Formula & Case & Theory & Remark & σ$_{surf}$ along the 5.08 Å cell vector (tension-positive convention) [N/m] & in-plane surface stress normal to the 5.08 Å lattice vector (positive = tensile) [N/m] & Shear surface stress along the 5.08 Å cell edge (absolute value) [N/m] \\
\hline
a free-standing (110) film of 7 cation layers cut from cubic (Fm-3m) ZrO2 & bare, held to its symmetry & r²SCAN+rVV10 & not checked against measurements; keeps its phase only while its symmetry is held & -2.17 & 5.87 & 0.03 \\